DFT results

r2SCAN+rVV10 run on monoclinic potassium tetrachloroborate [P2₁] finished: formation energy from the elements = -1.59 eV atom⁻¹
r2SCAN+U ΔSCF, scaled to measurement run on orthorhombic BaCaS₄Si [Pnma] finished: estimated lowest Eu²⁺ 4f→5d absorption energy = 2.77 eV
r2SCAN, with faces that a learned potential relaxed and DFT didn't run on Sc2CF2 [P-3m1] finished: E_f (5 nm NP, from slabs relaxed by MLIP, not DFT) = -2.628 eV atom⁻¹
HSE06+D3 run on monoclinic F₂OTa [C2/m] finished: formation energy from the elements = -2.78 eV atom⁻¹
HSE06 run on Li5TiN3 [C2/m] finished: theoretical direct gap Eg^dir = 2.74 eV
r2SCAN run on tetragonal calcium zirconium vanadium oxide (CaZrV₂O₈) [I4̄m2] finished: formation energy from the elements = -3.06 eV atom⁻¹
PBEsol ΔSCF run on KYSiS4 [P21] finished: Stokes shift of the Ce³⁺ emission = 0.34 eV
r2SCAN run on antiperovskite Ni3CdC [Pm-3m], (100) surface (remark: on the NiCd side of (100), nearest to Ni) finished: ΔE‡_diss from H₂(g) (r²SCAN) = 0.05 eV, activation barrier Ea for H₂(ads) dissociation calculated with the r2SCAN functional = 0.12 eV, r2SCAN TS energy for H₂ dissociation relative to the gas-phase molecule and clean surface = -0.39 eV, DFT-r2SCAN energy of side-by-side H₂ dissociation products = -0.42 eV
r2SCAN+rVV10 run on orthorhombic barium carbodiimide [Pnnm] finished: formation energy from the elements = -0.97 eV atom⁻¹; vs measured: BaCN2 (phase not stated): formation enthalpy -63.6 kcal/mol (298 K)
r2SCAN run on tetragonal intermetallic HoNiBi₂ [P4/nmm] (remark: 4f moments left out) finished: magnetic moment = 0.00 Bohr magnetons per atom
r2SCAN run on tetragonal strontium aluminum silicide (SrAl₂Si₂) [I4/mmm] finished: cell volume per atom = 21.3 Å^3/atom
r2SCAN run on tetragonal actinium platinum silicide (AcPtSi) [I4₁md] finished: ρ = 10.48 g cm⁻³, energy relative to competing phases = -59 meV/atom, atomization energy per atom = 5.80 eV atom⁻¹, DOS(EF) = 0.62 per eV per atom
DD-r2SCANH with spin-orbit coupling run on 1:2 ordered perovskite barium magnesium niobium oxide finished: theoretical band gap = 5.10 eV
r2SCAN run on trigonal zirconium palladium hydride (Zr₄Pd₁₂H) [P3m1], no spin finished: cell volume per atom = 15.2 Å^3/atom
r2SCAN run on C15 CaNi₂ [Fd3̄m] finished: magnetic moment = 0.13 Bohr magnetons per atom
PBE run on tetragonal iridium zinc boride (Ir₂ZnB₂) [I4/mmm], (105) surface plane finished: E_surf = 1.93 J/m2